Calculated properties

| Crystal | System | Functional | Remark | Shortest nonbonded distance from B of the adsorbed species to H of the substrate surface [Å] | Largest adsorption-induced change in B-H bond length [Å] |
|---|---|---|---|---|---|
| B₂H₆ on the OH/H-terminated Si₀.₅Ge₀.₅(100) surface (OH on each dimer's Si, H on its Ge, on alternate sides of the row) | 0.82 intact molecules per nm² | r²SCAN+rVV10 | one random arrangement of the alloy | 2.48 | 0.004 |
| B2H6 adsorbed on amorphous SiO2 with 4.1 OH per nm² | coverage 0.69 per nm², intact | r²SCAN+rVV10 | one small patch, and a learned potential made the glass; the surface is metastable, as it has a lower form | 2.41 | 0.017 |